First-principles data

Task: estimate the RPBE//r2SCAN+rVV10 result for the etch step (*CH2)SiF3 + HF(g) + NH3(g) → *CH3 + NH3(g) + SiF4(g) (HF breaking the last Si-C back bond, with NH3 as the proton's relay) on single-silanol-terminated (101) surface of α-cristobalite SiO2 with a hydroxyl density of 4.9 nm⁻² (1.63 nm² surface cell) (remark: r2SCAN+rVV10 missed its lab check on barriers; a barrierless path may exist; a higher saddle may lie on the way; the saddle covers only a later part of the step).
Answer: ΔE_TS vs. isolated reactants 0.62 eV

Task: estimate the r2SCAN on r2SCAN+rVV10 geometries result for the reaction Al-O + NH3 → Al-NH2 + H-O of one molecule with one Al-O bond in glassy Al3O3N (site-averaged over 3 representative bonds) (remark: barely checked against measurements; a learned potential made the glass; probably about 0.2 eV too low, to judge by coupled cluster on molecules; the search is unsure in glasses with a metal; at some sites the attacked bond doesn't fully break; at some sites it includes a lasting rearrangement of the glass; at some sites a higher saddle may lie on the way).
Answer: ΔE‡ (relative to the separated gas molecule and glass) 3.49 eV